{"formula": "low cristobalite (SiO2)", "case": "(001) slab, 7.0 Å thin film", "xc": "DFT-HSE06", "electron affinity [eV]": 3.90, "observed": "SiO2 (amorphous): electron affinity 0.9 eV (300 K, approximate)"}
{"formula": "Cu2ThBa2S5 (010)", "sg": "C2/m", "case": "6.1 Å thin film", "xc": "DFT-HSE06", "electron affinity [eV]": 2.85}
{"formula": "AlInO3 (11-20)", "sg": "R3c", "case": "10.3 Å thin film", "xc": "DFT-HSE06", "electron affinity [eV]": 4.08}
{"formula": "Ca2RaAs2 (11-20)", "sg": "P-3m1", "case": "9.7 Å thin film", "xc": "DFT-HSE06", "electron affinity [eV]": 2.36}
{"formula": "Cd3HgSeTe3", "sg": "Cm", "case": "(010) surface, 11.3 Å film", "xc": "r²SCAN+rVV10", "electron affinity [eV]": 4.23}
{"formula": "Sn2GeSe3 (11-20)", "sg": "P3m1", "case": "4.1 Å thin film", "xc": "DFT-r2SCAN", "electron affinity [eV]": 3.68}
{"formula": "Y2NiF8", "sg": "C2/m", "case": "(110) surface, 16.5 Å film", "xc": "r²SCAN+rVV10", "electron affinity [eV]": 2.16}
{"formula": "Ga2In3PAs4 (010)", "sg": "Cm", "case": "8.3 Å thin film", "xc": "r²SCAN+rVV10", "electron affinity [eV]": 3.86}